DFT results

C on O's site near the interface of amorphous Al2O3 on β-Ga2O3(-201), 0.8 Å into the β-Ga2O3 from interface 1; DFT-r2SCAN (remark: one site in one model; shallow levels aren't counted; the defect moves or rebonds away from this site; includes a wider rearrangement of the stack); favored defect charge state with the Fermi level at EV of β-Ga2O3 6 e; stable charge with the Fermi level at the CBM of β-Ga2O3 -1 e